Within rMS-RPBEl, a two-dimensional structure of Ge8Se3STe4 (remark: doubtful: it includes the strain energy of another functional's geometry) is found to have an alloy formation energy referenced to the corresponding Ge2SeTe and Ge2STe sheets of 0.200 meV atom⁻¹.